DFT results

Q: What does PBEsol ΔSCF on r2SCAN+rVV10 geometries give for a surface O atom (bonded to 2 Si; 1.4 Å below the surface's top heavy atom; one of 4 alike) of α-cristobalite SiO2(101) slab with a surface F density of 4.9 atoms/nm² (remark: its lab check passed, but had no case like this)?
A: The core-level O 1s binding energy (from the vacuum level, calibrated to one measured line) is 539.21 eV and the core-level O 1s binding-energy shift (relative to the substrate's own line) is 0.28 eV.